Simulation summary

the reaction CH2OH* → CHOH* + H* on Cu(111) was studied in r2SCAN+rVV10//rev-vdW-DF2 (remark: not checked against measurements), where its energy of reaction with all species adsorbed separately equals 0.43 eV.
CH3C(C)CH3(ads) → CH3C(C)CH2(ads) + H(ads) on the Rh(111) surface was studied in r2SCAN+rVV10//rev-vdW-DF2 (remark: not checked against measurements; the slab's lower magnetic state isn't used), where its energy of reaction with all species adsorbed separately equals -0.02 eV.
The reaction N-H* + ZrCl4 → N-ZrCl3* + HCl (first ligand exchange) on β-Si3N4(0001) terminated with 6.0 NH2 and 6.0 NH groups per nm² (1.50 nm² cell) was studied in HSE06-D3(BJ)//r2SCAN+rVV10 (remark: not checked against measurements), where its overall reaction energy, from separated reactants to separated products equals -0.42 eV, its overall reaction energy at the best site found, separated reactants to separated products equals -1.06 eV, its reaction energy ΔE, separated reactants → adsorbed products (before desorption) equals -0.87 eV and its energy needed to release the adsorbed product into the gas phase equals 0.45 eV.
Within r2SCAN+rVV10//rev-vdW-DF2, the reaction CCHO* + O* → CCO* + OH* on Ru(10-11) (remark: not checked against measurements) is found to have an energy of reaction with all species adsorbed separately of 0.32 eV.
Within r2SCAN+rVV10//rev-vdW-DF2, *CH3N(CH3)CH2CHNCH3 → *CH3N(CH3)CH2CNCH3 + *H on CoSi2(111) (Si-terminated) (remark: not checked against measurements) is found to have an energy of reaction with all species adsorbed separately of -0.27 eV.
*AlHI2 → *AlI2 + *H on Al3Ta(110) (Al-terminated) was studied in r2SCAN+rVV10//rev-vdW-DF2 (remark: this method puts whole depositions too far uphill), where its energy of reaction with all species adsorbed separately equals 0.75 eV.
Within RPBE//rev-vdW-DF2, the reaction CH3OH* → CH3* + OH* on Si-terminated IrSi(011) (axes b < a < c) (remark: not checked against measurements) is found to have an energy of reaction with all species adsorbed separately of -1.80 eV.
The reaction Si-O + H2O → Si-OH + H-O of one molecule with one Si-O bond in borosilicate glass with an atomic ratio B:Si = 4:15 (modeled as Si30B8O72) (at one 1.63 Å bond picked as typical, with the attacked Si bonded to 4 O, and the leaving O to 2 Si at an angle of 140° to the bond) was studied in PBE0-D3(BJ) on r2SCAN+rVV10 geometries (remark: the same calculation in r2SCAN+rVV10 missed its lab check on reaction energies; the glass is a bond-switching model), where its reaction energy relative to the gas-phase molecule and the pristine glass (negative = exothermic) equals 0.54 eV.
Within optB88-vdW//rev-vdW-DF2, SiBr3I* dissociation into SiBr2I* and Br* on the Si-terminated C49-TiSi2(021) surface (a < c < b) (remark: not checked against measurements; the surface itself rearranges; a bond is so stretched that an adsorbate may be little more than its pieces) is found to have an energy of reaction with all species adsorbed separately of -1.42 eV.
dissociation of adsorbed AlH2(CH3CH(CH3)O) into adsorbed AlH(CH3CH(CH3)O) and an adsorbed H atom on the Al-terminated (110) surface of Al3Ti was studied in r2SCAN+rVV10//rev-vdW-DF2 (remark: this method puts whole depositions too far uphill), where its energy of reaction with all species adsorbed separately equals 0.04 eV.
The reaction Hf(MeCp)2Me2 → Hf(MeCp)Me2* + MeCp* (Hf(MeCp)2Me2 = dimethylbis(methylcyclopentadienyl)hafnium) on clean (111) facet of Pt (1.07 nm² cell) was studied in rev-vdW-DF2//r2SCAN+rVV10 (remark: not checked against measurements; its electronic state is in doubt), where its ΔE, separated reactants → adsorbed products, annealed surface equals -3.32 eV.
Within r2SCAN+rVV10//rev-vdW-DF2, the reaction CHOH* → COH* + H* on Ru/Si-terminated CsCl-type RuSi(110) (remark: not checked against measurements) is found to have an energy of reaction with all species adsorbed separately of 0.14 eV.
Within rev-vdW-DF2, the reaction CH3CH(CH2)CH3* → CH3CH(CH2)CH2* + H* on Al/Ir-terminated IrAl(110) (remark: not checked against measurements) is found to have an energy of reaction with all species adsorbed separately of -0.27 eV.
Within RPBE//rev-vdW-DF2, the elementary step CCHCH2CH(O)CHC* + O* → CCHCH(O)CH2CC* + OH* on W(110) (remark: not checked against measurements) is found to have an energy of reaction with all species adsorbed separately of 0.42 eV.
the reaction CH3NH2* → CH2NH2* + H* on Si-terminated hexagonal MoSi2(10-11) was studied in RPBE//rev-vdW-DF2 (remark: not checked against measurements; the surface itself rearranges), where its energy of reaction with all species adsorbed separately equals 0.30 eV.
the reaction TiCpCl3* + SiH3* → TiCpCl2* + SiH3Cl* on Si-terminated TiSi(210) (axes b < c < a) was studied in r2SCAN+rVV10//rev-vdW-DF2 (remark: this method puts whole depositions too far uphill), where its energy of reaction with all species adsorbed separately equals -0.27 eV.
Within optB88-vdW//rev-vdW-DF2, Ta(NH3)F2* decomposition to TaF2* and NH3* over the N-terminated (10-11) facet of epsilon-TaN (remark: this method puts whole depositions too far uphill) is found to have an energy of reaction with all species adsorbed separately of -0.42 eV.
The reaction SiHCl2* → SiHCl* + Cl* (decomposition of an adsorbed fragment; the group's Cl moves to a surface Ge atom that is three or more bonds from its site, and its Si atom bonds to a surface Ge atom that is two bonds from its site) at the two atoms of one dimer (Ge-SiHCl2 and Ge-H) on (001)-(2×1) surface of Si with a Ge surface layer one atom thick, clean away from the reaction site (2.36 nm² cell) was studied in r2SCAN+rVV10 (remark: not checked against measurements; a state with two lone dangling bonds may have a lower, spin-polarized form), where its E_rxn equals 0.26 eV.
Within r2SCAN+rVV10//rev-vdW-DF2, the reaction Mo((CH3)3CN)2* + O* → Mo(CH3C(CH2)(CH3)N)((CH3)3CN)* + OH* on Mo(111) (remark: this method puts whole depositions too far uphill) is found to have an energy of reaction with all species adsorbed separately of 0.54 eV.
Within optB88-vdW//rev-vdW-DF2, the step Al(acac)Cl2_ad → Al(acac)Cl_ad + Cl_ad on the Al/Sc-terminated Al3Sc(111) slab (acac: acetylacetonate) (remark: this method puts whole depositions too far uphill) is found to have an energy of reaction with all species adsorbed separately of 0.30 eV.
Within RPBE//rev-vdW-DF2, the bond-breaking step that turns adsorbed CHNH2 into adsorbed CNH2 plus hydrogen adatom on Al/Co-terminated CoAl(110) (remark: not checked against measurements) is found to have an energy of reaction with all species adsorbed separately of -1.06 eV.
The reaction H(g) + CH3* → CH2* + H2(g) (abstraction by a radical) at a surface Si atom on otherwise H-covered 4H-SiC(0001) (a neighbouring Si bears H, 0.98 nm² cell) was studied in HSE06-D3(BJ)//r2SCAN+rVV10 (remark: not checked against measurements), where its overall reaction energy, from separated reactants to separated products equals -0.01 eV.
Within optB88-vdW//rev-vdW-DF2, the reaction Ti(CH3C(CH3)O)* → Ti* + CH3C(CH3)O* on Al-terminated γ-TiAl(110) (remark: this method puts whole depositions too far uphill) is found to have an energy of reaction with all species adsorbed separately of 0.67 eV.
The reaction 2 Bi (top layer) → Bi2(g) + a dimer vacancy (desorption of a group V dimer) at the two atoms of one dimer (bare Bi and bare Bi) on clean Si(001)-2×1, strained by −3.0% in its plane, with its top layer of Bi (2.22 nm² cell) was studied in HSE06-D3(BJ)//r2SCAN+rVV10 (remark: not checked against measurements; for the first to leave a perfect terrace), where its overall reaction energy, products separated equals 3.44 eV.
Within optB88-vdW//r2SCAN+rVV10, the reaction O-H* + HfCl4 → O-HfCl3* + HCl at a full inhibitor layer of trimethoxy(propyl)silane (bound by Si(nPr)(OMe)3 + H* → SiC5H13O2* + CH4O; 2.8 per nm²) on amorphous SiO2 with 4.1 OH per nm² (1.45 nm² cell) (remark: not checked against measurements; one patch of a glass that a learned potential made; the separated products may be too high; the slab has a lower form) is found to have an energy of the separated products relative to the separated reactants of 0.61 eV.
Within ωB97M-V//r2SCAN+rVV10, the reaction In(CH3)3(g) → In(CH3)2* + CH3* (dissociative adsorption; In(CH3)2 goes to the N rest atom and CH3 to the Al adatom) at an adatom and the nearest rest atom (bare Al and bare N) on clean AlN(000-1)-2×2 with Al adatoms (1.00 nm² cell) (remark: not checked against measurements) is found to have an energy of the product at the best site found, relative to the separated reactants of -2.51 eV.
Within RPBE//rev-vdW-DF2, CH3Cl* dissociation to CH3* + Cl* over Si-terminated HfSi(210) (lattice constants b < c < a) (remark: not checked against measurements) is found to have an energy of reaction with all species adsorbed separately of -1.10 eV.
Within optB88-vdW//rev-vdW-DF2, *MoOCl2 → *MoCl2 + *O on Mo5Si3(110) (Si-terminated) (remark: this method puts whole depositions too far uphill) is found to have an energy of reaction with all species adsorbed separately of -0.68 eV.
Within rev-vdW-DF2//r2SCAN+rVV10, the etch step (*O)(*Si)(*SiH)SiH + H(g) → (*Si)(*SiH)SiH2 + *O• (H• breaking the Si-O back bond, from the Si side; O inserted in one of its back bonds) on Si(100)-(2×1), with one H on each dimer atom (1.18 nm² cell) (remark: not checked against measurements; other bonds change too) is found to have a product energy relative to the separated reactants of -0.62 eV.
the elementary step *Nb(N(CH3)2)3 → *Nb(N(CH3)2)2 + *N(CH3)2 over the Si-terminated NbSi2 (10-12) facet was studied in optB88-vdW//rev-vdW-DF2 (remark: this method puts whole depositions too far uphill), where its energy of reaction with all species adsorbed separately equals -0.39 eV.
Within RPBE//r2SCAN+rVV10, the etch step *IrCl3 + *Cl → IrCl4(g) (the Ir is an adatom, and takes Cl from the terrace) on Ir(111) with 1.0×10¹⁴ Cl/cm² on its terrace (1.02 nm² cell) (remark: not checked against measurements; the open-shell product is less sure) is found to have a ΔE_rxn including desorption of the products of 2.68 eV and an energy of the desorbed gaseous product relative to its adsorbed state of 2.42 eV.
Within rev-vdW-DF2//r2SCAN+rVV10, the reaction O-H* + MoO2Cl2 → O-MoO2Cl* + HCl on amorphous HfO2 with 6.7 OH/nm² (1.19 nm² cell) (remark: not checked against measurements; one patch of a glass that a learned potential made) is found to have an E(adsorbed products) − E(separated reactants) of -0.90 eV, an energy of the separated products relative to the separated reactants of -0.58 eV and an energy cost of desorbing the volatile by-product of 0.32 eV.